Q: What does HSE06 ΔSCF give for a Si atom (bonded to 1 N at 1.71 Å and 3 Si at 2.30 to 2.39 Å; bonded to the added N; 0.8 Å into the Si from the interface) at a Si dangling bond (backed by three Si, a centre of the Pb family) with added NH2 (charge 0; 0.1 Å into the amorphous SiO2 from the interface) in a stack of model 3 of the SiO2/Si(001) interface (remark: atoms' shifts narrowly missed their lab check; one small model of the interface; the frozen core made Si's shifts 12% too large in test molecules)?
A: The core-level Si 2p binding-energy shift (relative to the same atom without the defect) is 0.26 eV.

Q: What does PBEsol ΔSCF on HSE06 geometries give for a Si atom (bonded to 1 H at 1.44 Å and 3 O at 1.61 to 1.64 Å; bonded to the added H; 2.6 Å into the amorphous SiO2 from the interface at the Si face (0001) of 4H-SiC) at an O vacancy with added 2 H (charge 0; 1.0 Å into the amorphous SiO2 from the interface at the Si face (0001) of 4H-SiC) in a stack of SiO2 on 4H-SiC(0001) and (000-1) (remark: atoms' shifts narrowly missed their lab check; one small model of the interface; the frozen core made Si's shifts 12% too large in test molecules)?
A: The core-level Si 2p binding-energy shift (relative to the same atom without the defect) is -0.81 eV, the initial-state part of the Si 2p shift (relative to the same atom without the defect) is -0.65 eV and the final-state (screening) part of the Si 2p shift (relative to the same atom without the defect) is -0.16 eV.